Simulation summary

Within r²SCAN+rVV10, ordered CdTe0.25S0.75 (I-42m) is found to have a magnetic moment per atom of 0.00 μB/atom.
AuPd3Ca2Si4 (P-4m2) was studied in DFT (r2SCAN), where its magnetic moment per atom equals 0.00 μB/atom.
Within rev-vdW-DF2, 2H beta-GaSe is found to have a magnetic moment per atom of 0.00 μB/atom.
Within r²SCAN+rVV10, SnAl2O5 (Cmcm) is found to have a magnetic moment per atom of 0.00 μB/atom.
Cs2ZnOsC6N6 (Fm-3m) was studied in DFT (r2SCAN), where its magnetic moment per atom equals 0.00 μB/atom.
Within DFT (r2SCAN), PbSi3 (P-4m2) is found to have a magnetic moment per atom of 0.00 μB/atom.
Within r²SCAN+rVV10, Mg2SnGeN4 (Pc) is found to have a magnetic moment per atom of 0.00 μB/atom.
Within r²SCAN+rVV10, AuAsI (Cmcm) is found to have a magnetic moment per atom of 0.00 μB/atom.
Within DFT (r2SCAN), SrGe4O9 (C2) is found to have a magnetic moment per atom of 0.00 μB/atom.
MgCl2 (Im-3m) was studied in r²SCAN+rVV10, where its magnetic moment per atom equals 0.00 μB/atom.
Within DFT (r2SCAN), ZrSc4N4 (R-3m) is found to have a magnetic moment per atom of 0.00 μB/atom.
NdMn2Ge2 (I4/mmm) was studied in DFT (r2SCAN) (remark: 4f moments left out), where its magnetic moment per atom equals 0.00 μB/atom. As measured, it has a saturation moment per atom of 1.2 μB (ThCr2Si2 type, powder, 4.2 K, at 20 kOe, Faraday method).
Tm3Au3Bi4 (I-43d) was studied in DFT (r2SCAN) (remark: 4f moments left out), where its magnetic moment per atom equals 0.00 μB/atom.
AuPd4B (C2/m) was studied in DFT (r2SCAN), where its magnetic moment per atom equals 0.00 μB/atom.
Within DFT (r2SCAN), Bi3AsTe6 (R3m) is found to have a magnetic moment per atom of 0.00 μB/atom.
Within r²SCAN+rVV10, Al2Si2O7 (P2_1/c) is found to have a magnetic moment per atom of 0.00 μB/atom.